Formula  System  Method  Remark  Result
post-reactive complex for MoO2Br2 + Si(NH2)3 → MoO2Br + SiBr(NH2)3 (gas phase)  doublet; second reactant: a molecular model of a K centre, which is a threefold Si with an unpaired electron; surface modeled: silicon nitride  ωB97M-V//ωB97X-D3(BJ)  not checked against measurements  relative enthalpy at 298 K (vs. separated reactants) -256.7 kJ/mol
gas-phase reaction GaMe3 + NH3 → GaMe2(NH2) + CH4  -  transition-state theory on ωB97M-V//PBE0-D3(BJ)  not checked against measurements; the barrier from the reactants' complex may be much higher  log10(k′/s⁻¹), with k′ the pseudo-first-order rate constant at 100 Pa co-reactant and 200 °C -5.8; log10(k′/s⁻¹), with k′ the pseudo-first-order rate constant at 100 Pa co-reactant and 300 °C -4.3; log10(k′/s⁻¹), with k′ the pseudo-first-order rate constant at 100 Pa co-reactant and 400 °C -3.2